First-principles data

Q: What does HSE06 give for the Cl–N complex (Cl_{O}–N_{O}) in corundum (alumina) (in its lowest form at each charge) (remark: the supercell may bias an open shell's anisotropy; not checked against measurements)?
A: The thermodynamic transition level ε(+2/+1) relative to the valence band maximum at a hydrostatic volumetric strain of -1.5% is 1.112 eV, the thermodynamic transition level ε(+2/+1) relative to the valence band maximum at a hydrostatic volumetric strain of +1.5% is 1.152 eV, the defect level E(+2/+1) − Ev, (001) biaxial strain of -2% is 0.958 eV, the defect level E(+2/+1) − Ev, (001) biaxial strain of +2% is 1.098 eV, the thermodynamic transition level (+2/+1) relative to the valence band maximum, uniaxial stress along [100] giving -1% strain, energetically preferred orientation is 1.117 eV and the thermodynamic transition level (+2/+1) relative to the valence band maximum, uniaxial stress along [100] giving +1% strain, energetically preferred orientation is 1.143 eV.

Q: What does PBEsol give for diffusion of the interstitial O along the Σ5 (310)[001] symmetric tilt grain boundary in fluorite NiSi2 (remark: not checked against measurements)?
A: The migration energy along [001] is 1.22 eV, the migration energy along [1-30] is 1.67 eV, the lowest-direction migration energy relative to bulk is 0.48 eV and the migration barrier in the easiest direction minus the bulk's, plus the segregation energy is -1.11 eV.

Q: What does TASK give for a Ge dangling bond (backed by two Ge and one O) with P in place of the Ge near the interface of GeO2 on Ge(001) (0.8 Å into the Ge from interface 1) (remark: one site in one model; shallow levels aren't counted)?
A: The charge state of lowest formation energy over the whole Ge band gap is 0.00 e.

Q: What does HSE06 on r²SCAN geometries give for rhodium interstitial in amorphous Na2Si2O5 (Fermi level at mid-gap) (remark: not checked against measurements; a learned potential made the glass)?
A: The charge state with the lowest formation energy is 1 e.

Q: What does PBEsol on HSE06 geometries give for a substitutional Ga impurity at the P site (Ga_{P}) in zinc-blende indium phosphide (charge +3, spin 1/2, about Cs symmetry, nucleus: In with 4 P at 2.53 to 2.63 Å, 3.66 Å from the atom with the most spin, mean of 2 alike) (remark: this charge is never the stable one; the isotropic part lacks core polarization)?
A: The A_iso(¹¹⁵In) is 23.2 MHz and the ¹¹⁵In anisotropic HF coupling A_aniso (A∥ = A_iso + 2A_aniso) is 1.36 MHz.

Task: estimate the ωB97M-V/C-PCM//B3LYP-D4 result for the aqueous SiF3-OSiH3 + NH3 reaction (Si–O cleavage, SiO2 cluster model) (3 further explicit waters, etchant at 1 mol/L, an alternative to the lowest path found, associative path) (remark: this method missed its lab check; rough, as a constrained structure stands in for a saddle).
Answer: free energy of activation ΔG_act (25 °C, max. rise from reactants or any prior minimum) 45.2 kJ mol⁻¹

Q: What does binary-encounter-Bethe (BEB) theory on Hartree-Fock orbitals with an ωB97M-V threshold give for gaseous Pt(CO)2(NMe3) (name: dicarbonyl(trimethylamine)platinum) (remark: not checked against measurements)?
A: The peak total electron-impact ionisation cross-section is 21.6 Å² and the electron energy E_max at peak ionization cross section is 82 eV.

Q: What does r²SCAN ΔSCF give for Al on Si's site next to interstitial O in 4H-SiC (P63mc) (4H polytype, charge +1, on the Si site with 4 C at 1.88 to 1.89 Å and the C site with 4 Si at 1.88 to 1.90 Å, atom: Al with 1 O at 1.91 Å and 3 C at 1.91 to 1.97 Å, part of the defect) (remark: such values missed their lab check, which had only other elements)?
A: The Al 2p binding energy minus that of aluminum substituting for silicon in charge state -1 is 1.80 eV, the initial-state contribution to the Al 2p core-level shift relative to substitutional Al on the Si site in charge state -1 is 1.75 eV and the final-state contribution to the Al 2p core-level shift relative to Al on the Si site in charge state -1 is 0.05 eV.